According to optB88-vdW//rev-vdW-DF2, the reaction NiCl2* + Si* → NiCl* + SiCl* on Si-terminated NiSi2(111) precovered with 15.6 Si per nm² (surface cell area 1.15 nm²) (remark: the same calculation in rev-vdW-DF2 missed its lab check on clean surfaces' barriers; an adsorbed state may be short-lived; it may split as it lands; the surface itself rearranges; a lower path, on which other bonds change too, may exist; the path may rise further; only an estimate, as no saddle converged) has an activation energy relative to the separately adsorbed reactants of 0.64 eV.
According to r2SCAN, Au on Ga's site in beta-Ga2O3 (C2/m) (charge -2, on the Ga site with 6 O at 1.94 to 2.07 Å) (remark: such values missed their lab check) has an initial-state O 1s core-level binding-energy shift relative to the perfect crystal (single atom 2.2 Å from the defect center, lower value of the 2 inequivalent sites at that distance) of -1.65 eV, an O 1s BE(defective) − BE(pristine), initial state only, 2-atom mean for the higher-valued of 2 kinds of site at 2.2 Å from the defect centre of -0.62 eV, an initial-state shift in O 1s core-electron binding energy (ΔCEBE) from its perfect-crystal value, for a single atom 2.4 Å from the defect center of -1.40 eV, an initial-state O 1s core-level binding-energy shift relative to the perfect crystal, averaged over 2 atoms 2.6 Å from the defect center of -1.38 eV, an initial-state shift in O 1s core-electron binding energy (ΔCEBE) from its perfect-crystal value, for a single atom 3.2 Å from the defect center of -0.49 eV and an initial-state shift in O 1s core-electron binding energy (ΔCEBE) from its perfect-crystal value, for a single atom 3.3 Å from the defect center of -0.72 eV.
At the r²SCAN+rVV10 level, a ferroelectric o-phase (Pca21) Hf0.5Zr0.5O2 (001) layer between two grounded W (110) contacts (8 cation planes thick, ordered alloy, bcc W strained to fit the film, abrupt single-domain model, polarization counted from cubic fluorite, with 1/2 O removed and 1/2 F added for each outermost cation at its top interface, polarized toward the top interface) (remark: not checked against measurements) shows an internal electric field along the film normal (positive along the polarization) of 2.0 MV/cm.
At the HSE06 level, an O vacancy with added NH near the interface of monoclinic HfO2(001) on amorphous SiO2 (2.0 Å into the amorphous SiO2 from interface 1) (remark: one site in one model; shallow levels aren't counted; includes a wider rearrangement of the stack; a more oxidized form may be more stable) shows a stable charge q for EF at the VBM of monoclinic HfO2 of 4 e and a q_stable (EF at CBM of m-HfO2) of 0.00 e.
According to r²SCAN ΔSCF, the Vac_As–Ga_As pair in zincblende GaAs (charge +1, atom: Ga with 3 As at 2.40 to 2.41 Å, 3.6 Å from the defect) (remark: such values missed their lab check, which had only other elements; one k-point can split like atoms by about 0.3 eV) has a Ga 2p BE shift vs. pristine crystal of 0.53 eV, a Ga 2p initial-state CLS vs. defect-free bulk of 0.70 eV and a core-hole screening component of the gallium 2p XPS chemical shift vs. the defect-free crystal of -0.17 eV.
At the PBEsol on HSE06 geometries level, a Co_Zr center in monoclinic ZrO2 (charge state +1, total spin 2, approximate point group C1) (remark: a lower, rearranged state exists; the ground state is unsure; another electronic state than HSE06's) shows an integrated spin density summed over all Co sites of 2.25 electrons, an integrated spin density summed over all O sites of 1.74 electrons and an integrated spin density summed over all Zr sites of 0.01 electrons.
According to RPBE, a regular Al-O bond near the interface of Al2O3 on GaN(0001) (1.1 Å into the amorphous Al2O3 from interface 2, the N face, (000-1), of GaN against Al2O3, total charge 0, reaction: Al-O + H2 → Al-H + H-O) (remark: one path at one site in one model; not checked against measurements) has a forward activation energy of 1.81 eV, an Ea,rev of 0.28 eV and a ΔE_rxn of 1.53 eV.
According to HSE06 + one-dimensional multiphonon theory, the Ga_i–P_N pair in wurtzite GaN (P6_3mc) (overall spin moment 1 μB when the defect charge is +2, 0 μB when it is +1) (remark: one charge is never the lowest (negative U); depends on where the coupling is taken; such values missed their lab check badly, and real capture can be far faster) has a hole-capture cross section of the +1 charge state at 300 K, direct multiphonon process of 1.4e-20 cm², a hole-capture cross section of the +1 charge state at 150 K, direct multiphonon process of 4.4e-22 cm², a hole-capture cross section of the +1 charge state at 450 K, direct multiphonon process of 1.3e-19 cm², a hole capture coefficient Cp at 300 K by direct multiphonon capture, initial charge state +1 of 1.4e-13 cm³/s and an apparent activation energy Eσ for hole capture at charge +1, from the cross-section near 300 K of 0.14 eV.
At the ωB97X-D3(BJ) level, the gas-phase abstraction Ru(butadiene)(ethylbenzene) + F -> Ru(cyclo[C(CHCH3)CHCHCHCHCH])(CH2CHCHCH2) + HF (PhEt: ethylbenzene) shows an internuclear separation of the reacting C–H bond in the first reactant of 1.10 angstrom, a Mayer bond order (MBO) of the reactive C–H bond in the first reactant of 0.94, a q_Hirshfeld(Ru) in the first reactant of 0.32 e and a reaction-centre C charge in the first reactant by Hirshfeld partitioning of -0.07 e.
According to r²SCAN on r²SCAN+rVV10 geometries, a surface O atom (bonded to H and 3 La, and to Zr of the adsorbate; donating an H bond to N; 0.1 Å below the adsorbate-free surface's top heavy atom) beside the adsorbed product of the step O-H* + Zr(NMe2)4 → O-Zr(NMe2)3* + HNMe2 on hydroxylated hexagonal La2O3(0001) with a surface OH concentration of 10.0 × 10¹⁴ cm⁻² (surface concentration Γ = 0.83 nm⁻²) (remark: one of several forms of this termination; the surface is metastable, as it has a lower form; the product may have lower forms) has a ground-state Bader charge of O of -1.41 e.
At the rev-vdW-DF2 level, an ordered monolayer of the carboxylic acid C9H18O2 (R-COOH → RCOO* + H*, R = octyl, H* on a surface anion) on unmodified AlN (10-10) surface (3.24 × 10¹⁴ molecules/cm², 1 per cell) shows a gauche defect count of the molecular tails of 0 per cell, a mean number of adsorbate–substrate bonds of 2 per molecule and an average distance from the adsorbate's O to the surface Al atoms it is bonded to of 1.88 angstrom.
At the r²SCAN+rVV10 level, the ligand transfer O* + Htfac → O-H* + tfac* (tfac = trifluoroacetylacetonate), which hands tfac to a top Hf atom (originally bonded to 5 O) on bare amorphous HfO2 surface (1.19 nm² surface cell) (remark: one patch of a glass that a learned potential made) shows a bond length of the newly formed O–Hf bond in the product state of 2.15 angstrom and a bond length of the newly formed H–O bond in the product state of 0.96 angstrom.
According to r²SCAN+rVV10, one gallium atom adsorbed on the bare (0001) face of β-phase Si3N4 (remark: the adatom is metastable, as it's lower once it enters or rearranges the surface; the surface is metastable, as it has a lower form) has a closest N separation at the energetically most favourable adsorption site of 2.06 angstrom, a height h at the preferred adsorption site, above the top atom of the clean surface of 1.30 angstrom, a Bader charge in the ground-state adsorption site of 0.56 e and an abs(μ_spin) on the adatom (Hirshfeld, lowest site) of 0.53 μ_B.
At the r2SCAN level, a Zn atom (bonded to 4 O; 3.77 Å from the defect) at an O vacancy (charge 0; the missing O was bonded to 1 Ga and 2 Zn; nearest metals Zn at 1.3 Å, Ga at 1.6 Å, Ga at 2.8 Å, Zn at 2.9 Å and Zn at 3.4 Å) in amorphous In-Ga-Zn oxide (In:Ga:Zn = 1:3:6) (remark: such values missed their lab check; a learned potential made the glass; the sign means little, as η is near 1) shows an electric quadrupole interaction constant C_Q(⁶⁷Zn) of 17.8 MHz and a quadrupole asymmetry parameter η of 0.99.
According to r²SCAN+rVV10//rev-vdW-DF2, splitting of chemisorbed SiFI into adsorbed SiI and a fluorine adatom on Si-terminated Mo5Si3(110) (remark: the same calculation in rev-vdW-DF2 missed its lab check) has a transition-state energy relative to the adsorbed reactant of 0.92 eV.
According to PBEsol, a 3-atom Au cluster on bare RuAl(110) (lowest form found, unreacted with the surface) (remark: the same calculation in r2SCAN+rVV10 missed its lab check) has a cluster binding energy per atom vs. separated adatoms on the surface (positive = bound) of 0.16 eV, an energy to remove one atom from the cluster as an isolated adatom of 0.26 eV, an energy per atom above the bulk-metal reference of -0.04 eV and a per-atom atomization energy of the supported cluster, to free atoms and the bare surface of 3.78 eV.
At the r²SCAN on HSE06 geometries level, the Zr_Al–La_Al pair in α-Al2O3 (charge -1, spin 1, about C1 symmetry, nucleus: O with 2 Al at 1.73 to 1.82 Å, 1 Zr at 2.09 Å and 1 La at 2.40 Å, 2.09 Å from the atom with the most spin) (remark: in a test radical the isotropic part was over 25% off the all-electron value) shows a ¹⁷O Fermi contact term of -0.59 MHz and a ¹⁷O dipolar hyperfine coupling T (A∥ = a_iso + 2T) of 1.47 MHz.
At the r²SCAN-D4/SMD//B3LYP-D4 level, the aqueous cleavage of the Si-C bond of SiF3-C≡CH (a cluster model of a low-k film, as made or after a plasma) by acid hydrolysis with H3O⁺ (3 further explicit waters, etchant at 1 mol/L, an alternative to the lowest path found, associative path) (remark: this method missed its lab check; probably too high, as the hydronium must stay beside the bond) shows a ΔG‡(25 °C, largest rise from reactants or any earlier minimum) of 109.3 kJ/mol.
According to HSE06, the Te_Si–Al_Si pair in diamond cubic Si (overall spin moment 0 μB when the defect charge is +1, 1 μB when it is 0) (remark: depends on the cell's size; such values missed their lab check) has a Franck–Condon energy EFC in final charge state +1, from the ground-state geometry of initial charge state 0 of 0.03 eV, a Huang–Rhys factor in charge state +1, starting from the geometry of charge state 0 of 1.6, an effective mode energy in charge state +1, one-dimensional +1/0 configuration coordinate of 19 meV, a Franck–Condon energy EFC in final charge state 0, from the ground-state geometry of initial charge state +1 of 0.02 eV, a Huang–Rhys factor in charge state 0, starting from the geometry of charge state +1 of 1.4 and an effective mode energy in charge state 0, one-dimensional +1/0 configuration coordinate of 17 meV.
At the rev-vdW-DF2//r²SCAN+rVV10 level, the reaction O-H* + In(NMe2)3 → O-In(NMe2)2* + HNMe2 (first ligand exchange) on amorphous InGaZnO4 with 6.9 OH per nm² (1.16 nm² cell) (remark: not checked against measurements; one patch of a glass that a learned potential made) shows an E_ads before reaction (negative = bound) of -2.92 eV, a reaction energy from separated reactants to separated products of -1.63 eV, a net energy change from isolated reactants to isolated products at the most favorable site examined of -2.31 eV, an E(adsorbed products before desorption) − E(separated reactants) of -2.32 eV and a gaseous product desorption energy of 0.69 eV.
At the PBEsol ΔSCF on r²SCAN+rVV10 geometries level, a surface Cu atom (bonded to 9 Cu, and to I of the adsorbate; level with the adsorbate-free surface's top heavy atom; one of 3 alike) beside intact adsorbed CF3I on bare Cu(111) (coverage 1.14 per nm²) (remark: its lab check passed, but had no case like this) shows a Cu 2p3/2 BE (vs. EF, one-point calibration to experiment) of 932.74 eV and a ΔBE(Cu 2p3/2) vs. the substrate peak of -0.08 eV.
According to rev-vdW-DF2, the band of the C-C stretch of CH bonded to two C and Ir (mixed with the bend of CH bonded to two C and Ir; the lower in wavenumber of 2 such; one mode per cell) at the reacting site after the step RuCp2 → Ru(C5H5)* + C5H5* on Ir(111), with a quarter layer of O in fcc hollows (2×2) (1.0 nm² cell) (remark: such values missed their lab check in r2SCAN+rVV10; the product may have lower forms) has a harmonic frequency of 970 cm⁻¹.
According to harmonic transition-state theory on RPBE//rev-vdW-DF2, SiHCl3* → SiHCl2* + Cl*, Ni/Si-terminated NiSi(111), 1.9 acac nm⁻² precoverage (1.54 nm² cell, acac: acetylacetonate) (remark: the path may rise further; only an estimate, as no saddle converged) has a lg(k_rev/s⁻¹) at 300 °C, site-normalised, unit coverages of -3.2 and a decadic logarithm of the reactive sticking coefficient at 300 °C in the absence of blocking by the layer of -15.4.
According to r²SCAN+rVV10, Cr-doped layered hexagonal GaN (8.33% of cation sites, layers held flat) (zero stress, one Ga44Cr4N48 special quasirandom structure (SQS)) has a mean net Bader charge of Ga of 1.71 e, a mean net Bader charge of Cr of 1.62 e and a mean net Bader charge of N of -1.70 e.